Calculated properties

RPBE//r2SCAN+rVV10 run on (110) MgF2 surface, ligand transfer F* + Hhfac → hfac* + HF, which hands hfac to a top Mg atom (originally bonded to 5 F), 1.58 nm² surface cell (remark: not checked against measurements; the product has a lower form) finished: reaction energy ΔE = E(separated products) − E(separated reactants) = 1.09 eV
optB88-vdW//rev-vdW-DF2 run on the reaction AlH2(Me-amd)* → AlH2* + Me-amd* on Ir(111), Me-amd: N,N'-dimethylacetamidinate (remark: this method puts whole depositions too far uphill; a bond is so stretched that an adsorbate may be little more than its pieces) finished: ΔE_r (each adsorbed species calculated separately) = 0.44 eV
rev-vdW-DF2//r2SCAN+rVV10 run on clean (110) surface of molybdenum, reaction MoCl5 → MoCl4* + Cl* at a full inhibitor layer of ethanethiol (bound by EtSH → C2H5S* + ½ H2; 5.9 per nm²), 1.54 nm² supercell (remark: not checked against measurements; the inhibitors move aside, over an unknown barrier) finished: reaction energy to the adsorbed products, relative to the separated reactants = -1.41 eV
rev-vdW-DF2 run on surface reaction SiH2F* → SiHF* + H* on the Si-terminated IrSi(011) surface (axes b < a < c) (remark: not checked against measurements) finished: ΔE_r (each adsorbed species calculated separately) = -0.31 eV
rev-vdW-DF2//r2SCAN+rVV10 run on a-SiO2 with an OH site density of 4.1 sites/nm², reaction [C8H17O3P]H* + RuO4 → [C8H17O3P]ORuO2(OH)* at a full inhibitor layer of octylphosphonic acid (bound by OctPO3H2 + OH* → PC8H18O3* + H2O; 4.1 per nm²), less one molecule per cell,, 1.45 nm² supercell (remark: not checked against measurements; one patch of a glass that a learned potential made; the reference layer relaxed to a lower form; the slab has a lower form) finished: reaction energy to the adsorbed products, relative to the separated reactants = -0.81 eV
rev-vdW-DF2 run on the reaction Al(hfac)I2* → Al(hfac)I* + I* on Al-terminated θ-CuAl2(001), hfac: hexafluoroacetylacetonate (remark: this method puts whole depositions too far uphill; an adsorbate has partly split) finished: ΔE_r (each adsorbed species calculated separately) = -0.19 eV
rev-vdW-DF2//r2SCAN+rVV10 run on amorphous HfO2 with 6.7 OH per nm², reaction O-H* + HfCp(NMe2)3 → O-Hf(C5H5)(NMe2)2* + HNMe2 (HfCp(NMe2)3 = (cyclopentadienyl)tris(dimethylamido)hafnium) at a full inhibitor layer of pyrrole (bound by pyrrole + OH* → C4H4N* + H2O; 3.3 per nm²), less one molecule per cell,, 1.19 nm² cell (remark: not checked against measurements; one patch of a glass that a learned potential made; the separated products may be too high) finished: net reaction energy with reactants and products at infinite separation = -0.87 eV
optB88-vdW//rev-vdW-DF2 run on surface reaction Si3H8(ads) + Cl(ads) → SiH3SiH2SiH2(ads) + HCl(ads) on Si-terminated TiSi(210) (lattice parameters b < c < a) (remark: not checked against measurements; an adsorbate has partly split) finished: ΔE_r (each adsorbed species calculated separately) = 1.06 eV
RPBE//rev-vdW-DF2 run on Rh(acac)2(ad) → Rh(CH3C(O)CHC(CH2)O)(acac)(ad) + H(ad) on the (211) face of rhodium, acac: acetylacetonate (remark: this method puts whole depositions too far uphill) finished: ΔE_r (each adsorbed species calculated separately) = -0.15 eV
RPBE//rev-vdW-DF2 run on reaction MoH2Cp2* → MoHCp2* + H* on Si-terminated hexagonal MoSi2(10-11) (remark: this method puts whole depositions too far uphill; the surface itself rearranges) finished: ΔE_r (each adsorbed species calculated separately) = -0.28 eV
rev-vdW-DF2 run on reaction C2H2* → 2 CH* on Al-terminated γ-TiAl(110) (remark: not checked against measurements) finished: ΔE_r (each adsorbed species calculated separately) = -0.46 eV
RPBE//rev-vdW-DF2 run on dissociation of TaF4* into TaF3* and F* on N-terminated ε-TaN(10-11) (remark: this method puts whole depositions too far uphill) finished: ΔE_r (each adsorbed species calculated separately) = -0.64 eV